Simulation summary

When a C atom (bonded to H and 2 C, and to 2 W of the surface; one of 2 alike) of intact adsorbed aniline on bare W(110) (coverage 0.88 per nm²) is calculated with PBEsol ΔSCF on r2SCAN+rVV10 geometries (remark: not checked against measurements), the core-level C 1s binding-energy shift (relative to C bonded to H and 2 C in gaseous aniline, 1.39 and 1.39 Å from its heavy neighbours, after adding the adsorbate-free surface's work function) is -0.53 eV.
We ran PBEsol ΔSCF on r2SCAN+rVV10 geometries on a C atom (bonded to 3 H and In; one of 3 alike) of intact adsorbed InMe3 on Si(100)-p(2×2) (clean, buckled dimers) (coverage 0.85 per nm²) (remark: not checked against measurements; at best metastable, as a reacted form is lower) and found that its core-level C 1s binding-energy shift (relative to C bonded to 3 H and In in gaseous InMe3) is -2.07 eV.
We ran r2SCAN ΔSCF on r2SCAN+rVV10 geometries on a C atom (in C4H13NSi2; bonded to 3 H and Si; one of 4 alike) of reacted SiMe3(NHSiMe3) (split into C4H13NSi2 (on Rh) and 2 × CH3 (on Rh)) on pristine rhodium (111) substrate (coverage 1.01 per nm²) (remark: not checked against measurements; other products may be lower; the hole is probably overscreened in this small cell) and found that its core-level C 1s binding-energy shift (relative to C bonded to 3 H and Si in gaseous SiMe3(NHSiMe3), after adding the adsorbate-free surface's work function) is -0.19 eV and its final-state (screening) part of the C 1s shift (relative to C bonded to 3 H and Si in gaseous SiMe3(NHSiMe3), after adding the adsorbate-free surface's work function) is -1.81 eV.
When a C atom (bonded to 2 H, C and S) of intact adsorbed BuSH on Ir(111), with a quarter layer of O in fcc hollows (2×2) (coverage 0.98 per nm²) is calculated with PBEsol ΔSCF on r2SCAN+rVV10 geometries (remark: not checked against measurements), the core-level C 1s binding-energy shift (relative to C bonded to 2 H, C and S in gaseous BuSH, after adding the adsorbate-free surface's work function) is -0.89 eV.
We ran r2SCAN ΔSCF on r2SCAN+rVV10 geometries on a C atom (in C5H5; bonded to H and 2 C, and to Ti of the surface; one of 2 alike) of the adsorbed product of the step RuCp2 → Ru(C5H5)* + C5H5* on bare TiN(100) (coverage 0.86 per nm²) (remark: not checked against measurements; the product may have lower forms) and found that its core-level C 1s binding-energy shift (relative to C bonded to H, 2 C and Ru in gaseous RuCp2, after adding the adsorbate-free surface's work function) is -2.96 eV, its initial-state part of the C 1s shift (relative to C bonded to H, 2 C and Ru in gaseous RuCp2, after adding the adsorbate-free surface's work function) is -0.99 eV and its final-state (screening) part of the C 1s shift (relative to C bonded to H, 2 C and Ru in gaseous RuCp2, after adding the adsorbate-free surface's work function) is -1.97 eV.
We ran RPBE ΔSCF on r2SCAN+rVV10 geometries on a C atom (in C3H11AlN; bonded to 3 H and N; one of 3 alike) of reacted AlH3(NMe3) (split into C3H11AlN (on Cu) and H (on Cu)) on pristine copper (111) substrate (coverage 1.14 per nm²) (remark: not checked against measurements; other products may be lower; the hole is probably overscreened in this small cell) and found that its core-level C 1s binding-energy shift (relative to C bonded to 3 H and N in gaseous AlH3(NMe3), after adding the adsorbate-free surface's work function) is -0.51 eV.
When a C atom (bonded to 3 H and C) of intact adsorbed EtSH on a-HfO₂ functionalized with OH at 6.7 groups/nm² (coverage 0.84 per nm²) is calculated with r2SCAN ΔSCF on r2SCAN+rVV10 geometries (remark: not checked against measurements; one small patch, and a learned potential made the glass), the core-level C 1s binding-energy shift (relative to C bonded to 3 H and C in gaseous EtSH) is -1.17 eV, the initial-state part of the C 1s shift (relative to C bonded to 3 H and C in gaseous EtSH) is 0.03 eV and the final-state (screening) part of the C 1s shift (relative to C bonded to 3 H and C in gaseous EtSH) is -1.20 eV.
We ran RPBE ΔSCF on r2SCAN+rVV10 geometries on a C atom (in C2H6Al; bonded to 3 H and Al, and to Ru of the surface) of reacted AlMe2Cl (split into C2H6Al (on Ru) and Cl (on Al and Ru)) on bare RuAl(110) (coverage 1.00 per nm²) (remark: not checked against measurements; other products may be lower) and found that its core-level C 1s binding-energy shift (relative to C bonded to 3 H and Al in gaseous AlMe2Cl, after adding the adsorbate-free surface's work function) is -1.69 eV.
When a C atom (in C8H26N4Zr; bonded to 3 H and N; one of 8 alike) of reacted Zr(NMe2)4 (turned into C8H26N4Zr (with H2 from the slab, on O)) on OH-terminated 4H-SiC(0001) (one OH per surface Si atom) (coverage 1.02 per nm²) is calculated with r2SCAN ΔSCF on r2SCAN+rVV10 geometries (remark: not checked against measurements; an idealized termination; other products may be lower), the core-level C 1s binding-energy shift (relative to C bonded to 3 H and N in gaseous Zr(NMe2)4) is -0.61 eV, the initial-state part of the C 1s shift (relative to C bonded to 3 H and N in gaseous Zr(NMe2)4) is 0.41 eV and the final-state (screening) part of the C 1s shift (relative to C bonded to 3 H and N in gaseous Zr(NMe2)4) is -1.02 eV.
When a C atom (in C5HF6O2; bonded to O and 2 C; one of 2 alike) of reacted hexafluoroacetylacetone (enol) (split into C5HF6O2 (on Mo) and H (on O)) on Mo(110) with half a monolayer of O adsorbed at three-fold hollows in a (2×1) pattern (coverage 0.89 per nm²) is calculated with RPBE ΔSCF on r2SCAN+rVV10 geometries (remark: not checked against measurements; other products may be lower), the core-level C 1s binding-energy shift (relative to C bonded to O and 2 C in gaseous Hhfac, 1.31, 1.36 and 1.52 Å from its heavy neighbours, after adding the adsorbate-free surface's work function) is -4.40 eV.
When a C atom (bonded to O and Ni, and to Ni of the surface; one of 2 alike) of intact adsorbed Ni(CO)4 on bare NiAl(110) surface (coverage 1.08 per nm²) is calculated with PBEsol ΔSCF on r2SCAN+rVV10 geometries (remark: not checked against measurements; partly dissociated, with a bond stretched by over 18%; at best metastable, as a reacted form is lower), the core-level C 1s binding-energy shift (relative to C bonded to O and Ni in gaseous Ni(CO)4, after adding the adsorbate-free surface's work function) is -3.02 eV.
We ran r2SCAN ΔSCF on r2SCAN+rVV10 geometries on a C atom (in C2H6HfO2; bonded to 3 H and O; 3.2 Å above the adsorbate-free surface's top heavy atom) of the adsorbed product of the step O-H* + O-Hf(OMe)3* → (O)2Hf(OMe)2* + MeOH (earlier: Hf(OMe)4 monomer binds at O-H and loses OMe as MeOH) on a-SiO₂ functionalized with OH at 4.1 groups/nm² (coverage 0.69 per nm²) (remark: not checked against measurements; one small patch, and a learned potential made the glass; the surface is metastable, as it has a lower form; the product may have lower forms) and found that its core-level C 1s binding-energy shift (relative to C bonded to 3 H and O in gaseous Hf(OMe)4) is 0.35 eV, its initial-state part of the C 1s shift (relative to C bonded to 3 H and O in gaseous Hf(OMe)4) is 0.81 eV and its final-state (screening) part of the C 1s shift (relative to C bonded to 3 H and O in gaseous Hf(OMe)4) is -0.46 eV.
When a C atom (in C2H5Zn; bonded to 2 H, C and Zn) of the adsorbed product of the step O-H* + ZnEt2 → O-ZnEt* + C2H6 on (0001)-oriented wurtzite-phase ZnO, surface-hydroxylated to 5.6 bridging OH groups/nm² (coverage 0.92 per nm²) is calculated with HSE06 ΔSCF on r2SCAN+rVV10 geometries (remark: not checked against measurements; the slab has an unscreened polarization field; the product may have lower forms), the core-level C 1s binding-energy shift (relative to C bonded to 2 H, C and Zn in gaseous ZnEt2) is -2.26 eV.
When a C atom (in C4H11NSi; bonded to 3 H and N; C-N 1.50 Å) of reacted SiMe3(NMe2) (split into C4H11NSi (on N and Si), H (on N) and CH3 (on Si)) on bare (0001) face of beta-Si₃N₄ (coverage 0.67 per nm²) is calculated with r2SCAN ΔSCF on r2SCAN+rVV10 geometries (remark: not checked against measurements; the surface is metastable, as it has a lower form; other products may be lower), the core-level C 1s binding-energy shift (relative to C bonded to 3 H and N in gaseous SiMe3(NMe2)) is 1.41 eV, the initial-state part of the C 1s shift (relative to C bonded to 3 H and N in gaseous SiMe3(NMe2)) is 2.64 eV and the final-state (screening) part of the C 1s shift (relative to C bonded to 3 H and N in gaseous SiMe3(NMe2)) is -1.23 eV.
When a C atom (in C6H7; bonded to 3 C, and to Ti of the surface) of reacted Pt(MeCp)Me3 (split into C3H9Pt (on Si and Ti) and C6H7 (on Ti)) on clean C54-TiSi₂(001) slab (coverage 0.64 per nm²) is calculated with r2SCAN ΔSCF on r2SCAN+rVV10 geometries (remark: not checked against measurements; the thin slab distorts; the surface is metastable, as it has a lower form; other products may be lower), the core-level C 1s binding-energy shift (relative to C bonded to 3 C and Pt in gaseous Pt(MeCp)Me3, after adding the adsorbate-free surface's work function) is -2.09 eV, the initial-state part of the C 1s shift (relative to C bonded to 3 C and Pt in gaseous Pt(MeCp)Me3, after adding the adsorbate-free surface's work function) is -0.02 eV and the final-state (screening) part of the C 1s shift (relative to C bonded to 3 C and Pt in gaseous Pt(MeCp)Me3, after adding the adsorbate-free surface's work function) is -2.07 eV.
We ran HSE06 ΔSCF on a C atom (bonded to 1 H at 1.09 Å and 3 Si at 1.99 to 2.01 Å; 0.5 Å into the amorphous SiO2 from the interface at the Si face (0001) of 4H-SiC) in a stack of SiO₂/4H-SiC (polar faces) (remark: atoms' shifts narrowly missed their lab check; one small model of the interface; includes this model's interface dipole) and found that its core-level C 1s binding-energy shift (relative to the mean line inside the 4H-SiC) is 0.44 eV.
We ran HSE06 ΔSCF on r2SCAN+rVV10 geometries on a C atom (bonded to 3 H and Si; C-Si 1.85 Å) of intact adsorbed SiMe3(NHSiMe3) on pristine am-InGaZnO₄ surface (coverage 0.86 per nm²) (remark: not checked against measurements; one small patch, and a learned potential made the glass; a bond of the surface opens) and found that its core-level C 1s binding-energy shift (relative to C bonded to 3 H and Si in gaseous SiMe3(NHSiMe3)) is -0.16 eV.
When a C atom (bonded to 2 H, C and Al; one of 3 alike) of intact adsorbed AlEt3 on Ru(0001), with a quarter layer of O in hcp hollows (2×2) (coverage 0.99 per nm²) is calculated with PBEsol ΔSCF on r2SCAN+rVV10 geometries (remark: not checked against measurements), the core-level C 1s binding-energy shift (relative to C bonded to 2 H, C and Al in gaseous AlEt3, after adding the adsorbate-free surface's work function) is -1.23 eV.
We ran PBEsol ΔSCF on r2SCAN+rVV10 geometries on a C atom (in CH3O3S, which has no bond to the surface; bonded to 3 H and S) of reacted MeSO3H (split into CH3O3S (with no bond to the surface) and H (on O)) on hydroxylated (0001) surface of α-Al₂O₃ with a bridging OH density of 15.3 nm⁻² (coverage 0.73 per nm²) (remark: not checked against measurements; other products may be lower) and found that its core-level C 1s binding-energy shift (relative to C bonded to 3 H and S in gaseous MeSO3H) is -2.06 eV.
When a substitutional oxygen atom in cubic diamond (carbon) (charge -2, atom: C with 3 C at 1.45 to 1.46 Å, 2.1 Å from the defect) is calculated with HSE06 ΔSCF on r2SCAN geometries (remark: such values missed their lab check), the core-level C 1s binding-energy shift (relative to the perfect crystal) is -5.94 eV.
When C on Ge's site next to interstitial O in diamond-cubic Ge [Fd-3m] (at the measured lattice, charge 0, atom: C with 4 Ge at 2.05 to 2.11 Å, part of the defect) is calculated with PBEsol ΔSCF on r2SCAN geometries (remark: such values missed their lab check; one k-point can split like atoms by about 0.3 eV; less sure, as charge may have moved towards the hole), the core-level C 1s binding-energy shift (relative to C on Ge's site at charge 0) is -0.20 eV.
We ran r2SCAN ΔSCF on r2SCAN+rVV10 geometries on a C atom (in C12H15Ru; bonded to 2 H and 2 C; one of 2 alike) of reacted (benzene)(1,3-cyclohexadiene)ruthenium (turned into C12H15Ru (with H from the slab, on Si)) on Si₀.₅Ge₀.₅(100)(2×1) surface with one hydrogen atom bonded to each end of every dimer (coverage 0.82 per nm²) (remark: not checked against measurements; one random arrangement of the alloy; other products may be lower) and found that its core-level C 1s binding-energy shift (relative to C bonded to 2 H and 2 C in gaseous Ru(C6H6)(chd)) is -0.03 eV, its initial-state part of the C 1s shift (relative to C bonded to 2 H and 2 C in gaseous Ru(C6H6)(chd)) is 1.30 eV and its final-state (screening) part of the C 1s shift (relative to C bonded to 2 H and 2 C in gaseous Ru(C6H6)(chd)) is -1.33 eV.
We ran PBEsol ΔSCF on r2SCAN+rVV10 geometries on a C atom (bonded to 2 H and C, and to Al of the surface) of intact adsorbed C2H4 on bare AlN(10-10) surface (coverage 1.08 per nm²) (remark: not checked against measurements) and found that its core-level C 1s binding-energy shift (relative to C bonded to 2 H and C in gaseous C2H4) is -2.87 eV.
We ran RPBE ΔSCF on r2SCAN+rVV10 geometries on a C atom (in C4H4S; bonded to H and 2 C, and to Co of the surface; C-C 1.43 to 1.45 Å, C-surface Co 2.30 Å) of reacted thiophene (rearranged) on pristine cobalt (0001) substrate (coverage 1.19 per nm²) (remark: not checked against measurements; other products may be lower) and found that its core-level C 1s binding-energy shift (relative to C bonded to H and 2 C in gaseous thiophene, after adding the adsorbate-free surface's work function) is -1.02 eV.